DFT results

[revPBE] C40 NbSi2 (0001), film thickness 8.8 Å: E_vac − EF = 3.86 eV [experimental value: NbSi2 (P6222): work function = 4.34 eV]
[PW91] Rb2SnF6 (11-20) (space group No. 164), film thickness 9.3 Å: electron affinity (EA) = 3.61 eV
[WC] CaBe2CS (space group P3m1), (11-20) surface, 3.4 Å film: electron affinity (EA) = 1.20 eV
[r2SCAN] BiSb3Se6, Sn_Sb (site 1 of 3) in a sheet, 1-in-6 replacement (remark: doubtful: the moment doesn't fit the electron count, so bands are partly filled on this k-mesh): M_tot per cell = 0.778 μ_B, largest on-site spin moment = 0.144 μ_B
[r2SCAN+D3(BJ)] chalcopyrite CuAlS2 (110), film thickness 5.7 Å: ionization potential = 5.87 eV
[PBE] ordered W0.5Mo0.5N (11-20) (space group No. 194), film thickness 4.2 Å: density of states within about 0.2 eV of the Fermi energy = 0.454 states/eV per atom
[r2SCAN] Ca4F6BrCl (space group No. 6): average high-frequency dielectric constant = 2.469
[rev-vdW-DF2] Sc2Ge2Te5 (space group P-3m1), As substituting for Te (next to 6 Ge), 1 in 20: unit-cell parameter a = 4.138 angstrom, mean distance between the dopant and its 6 nearest neighbours = 2.761 angstrom, relative change in volume per atom = -1.855 %
[PET-OMat-S (machine-learned potential)] PtNi3Al4 (space group P4/mmm): E_f = -0.72 eV per atom
[r2SCAN] TaAsCl (space group R3m), sheet, 2 layers: density of states within about 0.2 eV of the Fermi energy = 0.454 states/eV per atom
[SCAN] Ru3Ir5 (space group No. 38), Ru_Ir^0 (site 3 of 3), supercell size: 32 atoms, chemical potential limit: Ir-rich (remark: doubtful: it includes the strain energy of another functional's geometry): formation energy = -0.13 eV
[PBEsol] ordered Mg0.75Zn0.25Se (space group No. 166): average electron effective mass = 0.26 mₑ